Calculated properties

Al₅GaSi₆P₆ (#8)
functional: r2SCAN+D4
E_form: -0.41 eV per atom

T′-La2CuO4 (I4/mmm), Cd substituting for La, 1 in 10
functional: BEEF-vdW
DOS within ~0.4 eV of E_F: 0.560 states/eV per atom

NbPd3Zn2 (P4/mmm)
functional: PBEsol
lowest optical-branch frequency at the BZ center (negative for an imaginary mode): 87.38 cm^-1

Mg₂V₂O₇ (#12), phosphorus substituting for oxygen (4-fold site), site fraction 1/21
functional: PBEsol
remark: doubtful
computed maximum gap around the Fermi energy: 0.823 eV

Sc₂S (#186), neutral scandium vacancy (site 1 of 2), Sc-rich environment, 24 atoms per supercell
functional: vdW-DF3-opt1
remark: doubtful: it includes the strain energy of another functional's geometry
E_f: 2.10 eV

ScZrRuIn(110) surface (#99), 11.4 Å thick layer
functional: HISS
vacuum work function: 4.21 eV

Cu₅Al₄(110) surface (#139), 22.2 Å thick layer
functional: BEEF-vdW
remark: doubtful: it includes the strain energy of another functional's geometry
surface energy γ: 1.41 J/m^2

LiSbF₆(101̄0) surface (#148), 4.5 Å thick layer
functional: PET-MAD-S 1.6+D3(BJ) (machine-learned potential)
surface energy γ: 1.67 J/m^2

SrCuGaN(100) surface (#129), 15.0 Å thick layer
functional: PBEsol
surface energy γ: 1.04 J/m^2

Cd6SSe5 (Cmmm), (010) surface, 16.8 Å film
functional: PBEsol
remark: doubtful
vacuum work function: 5.13 eV

LuLi₄Ag (#191)
functional: PBEsol
remark: doubtful: the cell and its end members may not have kept one structure
energy of mixing ΔE_mix (reference states: LuAg₅ and LuLi₅, both in space group C2/m): -49.49 meV atom⁻¹

Fr2AlSb2 (C2/c)
functional: PBEsol
remark: doubtful: the average over energy may be far from the value at the Fermi level itself, and can even change the other way
DOS within ~0.4 eV of E_F: 0.761 states/eV per atom

Y₃LuSc₄In₂N₁₀ (#5)
functional: PBEsol
V/N: 12.6 A^3/atom

V3Te2 (I4/mmm), sheet, 3 layers
functional: HISS+SOC
DOS within ~0.2 eV of E_F: 0.385 states/eV per atom

Pb₅CdSe₆(010) surface (#12), 6.4 Å thick layer
functional: BLYP
remark: doubtful: it includes the strain energy of another functional's geometry
surface energy γ: 0.33 J/m^2

CaBi2S4 (R-3m), sheet, 2 layers
functional: vdW-DF2
electron affinity (EA): 5.43 eV

ScPtCu (I4mm), (100) surface, 6.7 Å film
functional: HSE06
computed VBM–CBM gap: 0.00 eV

MnFeSn4 (I422)
functional: PBEsol
magnetic moment: 0.56 Bohr magnetons per atom

CoSn₂ (#140), chromium substituting for cobalt, site fraction 1/8
functional: HSE06
remark: doubtful: the cells may be in different spin or electronic states, so their differences needn't come from the stated change
ΔE_sub: -3.34 eV

YScRhPt (#99), neutral antisite scandium on the yttrium sublattice, calculated in a cell of 32 atoms
functional: r2SCAN
DOS within ~0.4 eV of E_F: 0.527 states/eV per atom

Ru₄FeIr₄ (#139)
functional: r2SCAN
remark: doubtful
bulk modulus B: 318 GPa

fluorite-type PtAl₂ (#225)
functional: GAM
DOS within ~0.4 eV of E_F: 0.376 states/eV per atom

Sr₂CuO₃ (#71), carbon substituting for oxygen (next to 2 Cu), with 16.7% carbon
functional: r2SCAN+rVV10
DOS within ~0.4 eV of E_F: 0.282 states/eV per atom

Mo3Se3I (R-3), neutral Se-on-I antisite, 28-atom cell, from the pure elements
functional: HSE06
remark: doubtful: it includes the strain energy of another functional's geometry
E_f: 0.23 eV